According to r2SCAN, ScInGa2N4 (P3m1) has an average volume per atom of 13.2 Å^3/atom.

According to HSE06, tetragonal CaScSe2 (P4/mmm) has a theoretical band-gap energy of 0.00 eV.

At the MACE-MPA-0 (machine-learned potential) level, LuIr4Au (F-43m) shows an isotropic aggregate VP of 3.913 km/s, a polycrystalline transverse sound velocity of 1.762 km/s and a Debye temperature from elastic wave velocities of 230.2 K.

According to PET-OMAD-S (machine-learned potential), cubic RbBaSb (F-43m) has a bulk modulus K of 20 GPa.

According to r2SCAN+D3(BJ), rhombohedral Ti3Mg2 (R-3m) (-0.8% biaxial strain in the (0001) plane) has an average volume per atom of 18.2 Å^3/atom.

At the HSE12 level, monoclinic IrRhPt10 (C2/m) shows a density of electronic states g(E) within roughly 0.4 eV on either side of the Fermi level of 0.956 states/eV per atom.

According to PBEsol, CrB-type YGe (remark: without LO-TO splitting) has a highest optical phonon frequency at Γ of 212 cm⁻¹.

According to PBEsol, rhombohedral Cd5SSe4 (R3m) has a c13 of 38.17 GPa, a c33 of 84.96 GPa, a c44 of 13.60 GPa, a VRH Poisson's ratio of 0.365, an isotropic aggregate VP of 3.681 km/s and a polycrystalline transverse sound velocity of 1.695 km/s.

According to r2SCAN+rVV10, hexagonal Ba5PbSr2Ta4O18 (P-6) has a conduction-band effective mass of 2.16 m_e.

According to HSE06, orthorhombic Pb2TiSe2S2 (Fmm2) has an average volume per atom of 30.8 Å^3/atom.

According to vdW-DF2, hexagonal Ga2TeSe (P-6m2) (+1.2% uniaxial strain along [11-20]) (remark: without LO-TO splitting) has a highest optical phonon frequency at Γ of 254 cm⁻¹.

At the r2SCAN+SOC level, tetragonal HfPdCuSi2 (I-4m2) shows an average volume per atom of 14.8 Å^3/atom.

At the MACE-MPA-0 (machine-learned potential) level, tetragonal PdNiCuGa (I-4m2) shows a bulk modulus K of 156 GPa.

According to LDA, monoclinic YSc3S6 (Cm) (remark: doubtful: it includes the strain energy of another functional's geometry) has a Sc2S3–Y2S3 mixing energy (P-3m1 endmembers as reference) of 14.41 meV atom⁻¹.

According to HSE06, monoclinic SnSi6C (Pm) (-2.25% biaxial strain in the (100) plane) has a theoretical band-gap energy of 0.00 eV.

According to r2SCAN, tetragonal BaHgAsH (P4/nmm) has a ΔEf of -0.60 eV per atom.